Computed values

- Sr4Pt3Ga [Pmm2]: r²SCAN+SOC density of electronic states g(E) within roughly 0.4 eV on either side of the Fermi level 0.414 states/eV per atom
- Tl2Cu2HfSe4 [C2/m]: PBEsol (remark: without LO-TO splitting) ω_max(Γ) 202 1/cm
- NbCoCuIn [F-43m], Ga substituting for Co, 1 in 8: r²SCAN+rVV10 (remark: doubtful) substitution energy 1.09 eV
- inverse spinel NiFe2O4 [Imma], Au substituting for Ni, 1 in 4: HSE06 (remark: doubtful) calculated largest eigenvalue gap in the neighborhood of the Fermi level 0.637 eV, calculated E_gap (HOMO-LUMO) 0.637 eV, total spin moment per cell 37 μ_B, highest spin magnetic moment among all atomic sites 4.263 μ_B